Computed values

We ran ωB97X-D3(BJ) on the transition state of the gas-phase protolysis Rh(CH2CHCH2)3 + HBr → Rh(CH2CHCH2)2Br + CH3CHCH2 (singlet path) and found that its length of the breaking Rh–C bond is 2.13 Å, its Mayer bond order of the scissile rhodium–carbon bond is 1.52, its length of the breaking H–Br bond is 1.76 Å, its Mayer bond order of the scissile hydrogen–bromine bond is 0.52, its length of the developing rhodium–bromine bond is 3.81 Å and its Mayer's bond order for the nascent rhodium-bromine bond is 0.07.
When the reactant complex of the gas-phase protolysis Rh(C2H4)2Cp + HBr → Rh(C2H4)2Br + CpH (singlet) is calculated with ωB97X-D3(BJ), the distance between the Rh and C atoms whose bond is broken in the reaction is 2.21 Å, the MBO of the Rh–C bond that breaks in the reaction is 1.91, the distance between the H and Br atoms whose bond is broken in the reaction is 1.45 Å, the MBO of the H–Br bond that breaks in the reaction is 0.88, the r(Rh–Br) for the bond made in the reaction is 3.90 Å and the MBO of the Rh–Br bond that forms in the reaction is 0.05.
We ran ωB97X-D3(BJ) on the pre-reactive complex for the protonolysis reaction Rh(CH2CHCH2)(CO)2 + PH3 → Rh(PH2)(CO)2 + CH3CHCH2 in the gas phase (spin singlet) and found that its distance between the Rh and C atoms whose bond is broken in the reaction is 2.12 Å, its MBO of the Rh–C bond that breaks in the reaction is 1.85, its distance between the H and P atoms whose bond is broken in the reaction is 1.42 Å, its MBO of the H–P bond that breaks in the reaction is 0.95, its r(Rh–P) for the bond made in the reaction is 2.35 Å and its MBO of the Rh–P bond that forms in the reaction is 0.68.
When the reactant complex of the gas-phase ligand exchange Rh(CH2CHCH2)3 + Al(N(CH3)2)3 → Rh(CH2CHCH2)2(N(CH3)2) + Al(CH2CHCH2)(N(CH3)2)2 (spin singlet) is calculated with ωB97X-D3(BJ), the distance between the Rh and C atoms whose bond is broken in the reaction is 2.13 Å, the MBO of the Rh–C bond that breaks in the reaction is 1.77, the distance between the Al and N atoms whose bond is broken in the reaction is 1.78 Å, the MBO of the Al–N bond that breaks in the reaction is 1.11, the r(Rh–N) for the bond made in the reaction is 4.65 Å and the MBO of the Rh–N bond that forms in the reaction is 0.00.